First-principles data

Within r2SCAN meta-GGA, hexagonal TlSr2O3Cl (P-6m2, No. 187) is found to have a theoretical band gap of 1.82 eV.

In experiments on NaF (Fm-3m), the band gap is 11.5 eV (approximate value). Within HSE06 hybrid DFT, rhombohedral NaF (R3m, No. 160) is found to have a theoretical band gap of 8.33 eV.